Calculated properties

Ge4As2Te7 (space group R3m, no. 160) was studied in r2SCAN+rVV10, where its formation energy equals 0.0 eV/atom.

FeAlN2 (space group P-4m2) was studied in r2SCAN, at 300 K with vibrations, where its volume at 300 K with vibrations by r2SCAN equals 10.80 Å³ per atom.